formula  symmetry  theory  color coordinate L*  CIELAB a* (+ red, − green)  colour coordinate b*  metric chroma C*ab
ZrRhIrAl  F-43m, cubic  DFT-r2SCAN  71  10  7  12
CrFeB  Ima2  DFT-r2SCAN  80  0.00  4  4
Sr6RhPt  Amm2  r2SCAN+rVV10  77  0.00  6  6
Ca2Pd3PtGa4  P-4m2, tetragonal  DFT-r2SCAN  88  -2  11  12
SrNiZn  C2/m, monoclinic  DFT-r2SCAN  79  -1  0.00  1
La2Pd8B  Amm2  DFT-r2SCAN  80  -2  4  4
ordered ScGa0.8Al0.2  P4/mmm, tetragonal  DFT-r2SCAN  81  0.00  2  2
Ti3RuRh2  P4/mmm, tetragonal  DFT-r2SCAN  75  1  -3  3
Hf2ZrNi9  P4/mmm, tetragonal  DFT-r2SCAN  84  -4  4  6
Rb3Hg4F12  Im-3, cubic  DFT-r2SCAN  20  -4  -7  8
Ba2La4Bi3N2  I4/mmm, tetragonal  r2SCAN+rVV10  65  -1  -7  7
AgZnGa2  P4/mmm, tetragonal  DFT-r2SCAN  92  -2  -3  4
Sc2NbRh5B2  P4/mbm, tetragonal  DFT-r2SCAN  77  0.00  0.00  0.00
EuSi2  P6/mmm, hexagonal  DFT-r2SCAN  85  -2  18  18
SrPdGa2Ge  Cmcm  DFT-r2SCAN  76  0.00  1  1
InHf3N2  P63/mmc, hexagonal  DFT-r2SCAN  82  -1  9  9
ZrRhGa  Pnma, orthorhombic  DFT-r2SCAN  77  1  1  2
Sc6AsP5  C2/m, monoclinic  DFT-r2SCAN  70  0.00  2  2
Y4Cu3Ga  R-3m, rhombohedral  DFT-r2SCAN  71  3  2  4
CaLa3Pt2  Pmc21, orthorhombic  DFT-r2SCAN  78  0.00  16  16
CaY2Rh3  P4/mmm  DFT-r2SCAN  74  3  14  14
Ba2Ir3PdSb4  P-4m2, tetragonal  DFT-r2SCAN  70  1  6  6
Sc3NiAu2Zn3  P-62m  DFT-r2SCAN  81  0.00  5  5
Ta3C2  P-3m1, trigonal  DFT-r2SCAN  79  0.00  3  3
Sc3RuGa2  P4/mmm, tetragonal  DFT-r2SCAN  80  -1  3  4
HfPdPtIn  F-43m, cubic  DFT-r2SCAN  66  11  -3  11
Ca2Pt3Ge5  Ibam, orthorhombic  DFT-r2SCAN  76  2  3  4
CaLa2InC  P4/mmm, tetragonal  DFT-r2SCAN  74  -5  1  5
Ti6ZnAs2  P-62m  DFT-r2SCAN  76  5  1  5
CsCl-type RhIn  Pm-3m, cubic  DFT-r2SCAN  74  3  5  6
SrIrIn6  Pmma, orthorhombic  DFT-r2SCAN  83  1  2  2
Y5As4S  Immm, orthorhombic  DFT-r2SCAN  64  -2  -2  3